Ir (No. 225) (in uniaxial strain normal to (110), lateral lattice held) was studied in RPBE (remark: past the first instability in r2SCAN), where its true tensile stress at 12% strain equals 38.7 GPa, its true tensile stress at 15% strain equals 40.4 GPa, its true tensile stress at 18% strain equals 40.2 GPa and its true tensile stress at 21% strain equals 39.0 GPa.

Within r²SCAN, Ta (Im-3m) (in tension along [110], other stresses relaxed) (remark: past the first instability in r2SCAN) is found to have a true tensile stress at 40% strain of 34.7 GPa.

Within RPBE, La2O3 (No. 164) (A-type structure, in tension along [10-10], other stresses relaxed) is found to have a true tensile stress at 1% strain of 0.44 GPa, a true tensile stress at 2.5% strain of 1.05 GPa, a true tensile stress at 5% strain of 2.04 GPa, a true tensile stress at 7.5% strain of 3.05 GPa, a true tensile stress at 10% strain of 4.05 GPa and a true tensile stress at 12.5% strain of 5.11 GPa.

Within RPBE, AuAl2 (Fm-3m) (fluorite-type structure, in tension along [100], other stresses relaxed) is found to have a true tensile stress at 1% strain of 0.62 GPa, a true tensile stress at 2.5% strain of 1.53 GPa, a true tensile stress at 5% strain of 2.89 GPa, a true tensile stress at 7.5% strain of 4.17 GPa, a true tensile stress at 10% strain of 5.54 GPa and a true tensile stress at 12.5% strain of 7.05 GPa.